DFT results

* CdSnP2 (R3m): PBEsol (remark: doubtful: the average over energy may be far from the value at the Fermi level itself, and can even change the other way) density of states within about 0.4 eV of the Fermi energy 0.159 states/eV per atom
* B8N7P (Pm), Si_B defect (site 6 of 8), 12.5% Si: r2SCAN density of states within about 0.4 eV of the Fermi energy 0.084 states/eV per atom
* bcc Mo, N_i^0 defect, 32-atom cell: r2SCAN density of states within about 0.4 eV of the Fermi energy 0.650 states/eV per atom
* Co3NiSi8 (Cmmm): RPBE density of states within about 0.4 eV of the Fermi energy 0.251 states/eV per atom
* BaPtP (P213), S substituting for P, 1 in 8: r2SCAN+rVV10 density of states within about 0.4 eV of the Fermi energy 0.392 states/eV per atom
* PtNiSi2 (Pmc2_1), Pt_Ni^0 defect, 32-atom cell: PBEsol density of states within about 0.4 eV of the Fermi energy 0.264 states/eV per atom
* HfZrCrN3 (P3m1), Mo substituting for Cr, 1 in 6: PBE density of states within about 0.4 eV of the Fermi energy 0.319 states/eV per atom, DOS spin polarization near E_F -3.88 %, net spin magnetisation per cell 0.752 μ_B, largest local magnetic moment (spin contribution) 2.018 μ_B
* NbCo2Al (P4/mmm), Al_Co^0 defect, 32-atom cell: PBE density of states within about 0.4 eV of the Fermi energy 0.723 states/eV per atom
* D022 ZrAl3 (I4/mmm), neutral Zr vacancy, 36-atom cell: PBE density of states within about 0.4 eV of the Fermi energy 0.380 states/eV per atom
* LaRu2Si2 (I4/mmm): rSCAN density of states within about 0.4 eV of the Fermi energy 0.445 states/eV per atom
* Ti4InAlC2 (P-6m2): PBEsol density of states within about 0.4 eV of the Fermi energy 0.375 states/eV per atom
* LiPd2Sn (Fm-3m), Cu substituting for Pd, 1 in 16: r2SCAN density of states within about 0.4 eV of the Fermi energy 0.364 states/eV per atom
* RuO2 (P4_2/mnm), O_i^0 defect, 24-atom cell: AM05 density of states within about 0.4 eV of the Fermi energy 0.612 states/eV per atom
* GeSb2Te4 (R-3m), Ge_Te^0 defect (next to 3 Sb and 3 Te), 28-atom cell: PBE density of states within about 0.4 eV of the Fermi energy 0.432 states/eV per atom
* HfTe2 (P-3m1), Va_Hf^0 defect, 27-atom cell: r2SCAN density of states within about 0.4 eV of the Fermi energy 0.343 states/eV per atom
* W2Mo2SeTe7 (Pm), Va_Mo^0 defect (next to 6 Te and 2 W), 24-atom cell: PBE+D3(BJ) density of states within about 0.4 eV of the Fermi energy 0.451 states/eV per atom
* Zr3Fe4Sb2 (P31m), neutral Zr-on-Fe antisite (9-fold site), 27-atom cell: PBEsol density of states within about 0.4 eV of the Fermi energy 0.895 states/eV per atom, DOS spin polarization near E_F -5.56 %, net spin magnetisation per cell 1.092 μ_B, largest local magnetic moment (spin contribution) 0.773 μ_B
* TiZrGe2Si2 (F222): LAK density of states within about 0.4 eV of the Fermi energy 0.326 states/eV per atom
* pyrite-type PtSb2 (Pa-3), (111) slab, 7.5 Å film: r2SCAN (remark: doubtful: the cell's symmetry or starting geometry may have kept it from a lower structure) density of states within about 0.4 eV of the Fermi energy 0.612 states/eV per atom
* SnSiGe2 (Pmn2_1), In_Sn defect, 1 in 8: PBE+D3(BJ) density of states within about 0.4 eV of the Fermi energy 0.096 states/eV per atom
* GeSiCSn (P-4m2): revPBE (remark: doubtful) density of states within about 0.4 eV of the Fermi energy 0.206 states/eV per atom
* ZrVCoSi2 (I-4m2), Ge_Si defect, 25% Ge: PBEsol density of states within about 0.4 eV of the Fermi energy 0.849 states/eV per atom, DOS spin polarization near E_F 15.47 %, net spin magnetisation per cell 3.801 μ_B, largest local magnetic moment (spin contribution) 0.865 μ_B
* Si7C (Amm2), Va_Si^0 defect (site 2 of 5), 32-atom cell: PBE density of states within about 0.4 eV of the Fermi energy 0.171 states/eV per atom
* delta-TiN, N_i^0 defect, 32-atom cell: PBE density of states within about 0.4 eV of the Fermi energy 0.380 states/eV per atom